Crystal, Symmetry, Case, Theory, Remark, Shortest interatomic contact [Å]
Ti3VC2N2, "C2/m, No. 12", -, DFT (r2SCAN), -, 2.084
Ru3Co2Ni2, "Cm, No. 8", -, DFT-PBEsol, -, 2.481
YWO4, "C2/c, No. 15", -, DFT (r2SCAN), -, 1.845
TaRh, "P2/m, No. 10", -, DFT (r2SCAN), -, 2.730
RhSbO4, "P21/c, No. 14", -, hybrid DFT (HSE06), -, 1.949
Pb5Sn2Se7, C2/m, -, DFT-PBEsol, -, 2.971
CrP4, "C2/c, No. 15", -, DFT-PBEsol, -, 2.204
CsBiN, "C2/m, No. 12", -, DFT (r2SCAN), -, 1.124
In2Ga2N3As, "Cm, No. 8", -, DFT-PBEsol, -, 1.989
La3Ag2Al4, "C2/m, No. 12", -, DFT (r2SCAN), -, 2.688
IrBiSe, P21/c, -, DFT (r2SCAN), -, 2.526
double perovskite La2ZnRhO6, -, -, DFT (r2SCAN), -, 1.984
VP4, "C2/m, No. 12", -, DFT (r2SCAN), -, 2.210
BaTiS4, "C2/c, No. 15", -, hybrid DFT (HSE06), -, 2.066
Ge3SiC, "Cm, No. 8", -, DFT (r2SCAN), -, 1.903
Zr5NO2, "C2/c, No. 15", -, DFT (r2SCAN), -, 2.247
Sr2ScBiO6, "P21/c, No. 14", -, hybrid DFT (HSE06), -, 2.081
Ag2In5Sn, "Cm, No. 8", -, DFT-PBEsol, -, 2.903
BaCuSn, "C2/m, No. 12", -, DFT (r2SCAN), -, 2.564
Sc4CoSb, "C2/c, No. 15", -, DFT (r2SCAN), -, 2.603
AgGaSTe, "Cc, No. 9", -, hybrid DFT (HSE06), -, 2.316
Sc2GaTe, Cmcm, "(010) surface, 11.0 Å film", DFT (r2SCAN), doubtful: two programs disagree under PBEsol, 2.600
La3Pt4Ge2, "C2/m, No. 12", -, DFT-PBEsol, -, 2.453
RbNaMgO2, "C2/c, No. 15", -, hybrid DFT (HSE06), -, 1.983
La2RhGa, "P21/m, No. 11", -, DFT (r2SCAN), -, 2.724
CaFeGe2O6, C2/c, -, DFT (r2SCAN), -, 1.718
NaFeGe2O6, "C2/c, No. 15", -, hybrid DFT (HSE06), not the ground state, 1.725
Au4Ag3Sn2, "C2/m, No. 12", -, DFT-PBEsol, -, 2.856
Pb3SeTe2, C2/c, -, DFT (r2SCAN), -, 3.107
Nb2W3Mo6, C2/m, -, DFT (r2SCAN), -, 2.702
LaTl5Te4, "C2/m, No. 12", -, DFT (r2SCAN), -, 3.138
CuCd2GaS4, "Cm, No. 8", -, DFT (r2SCAN), -, 2.284